Computed values

Calculations on an O atom (bonded to 2 In and 1 Ga; 2.89 Å from the defect) at an O vacancy holding one H (charge +1; as H on metal; the missing O was bonded to 2 In and 1 Ga; nearest metals In at 2.0 Å, Ga at 2.0 Å, In at 2.1 Å, Ga at 3.0 Å and In at 3.5 Å) in InGaZnO$_4$ in a low-density amorphous state at 5.24 g/cm³ with HSE06 on r2SCAN geometries (remark: such values missed their lab check; a learned potential made the glass) yield a C_Q (e²qQ/h) of ¹⁷O of 5.25 MHz.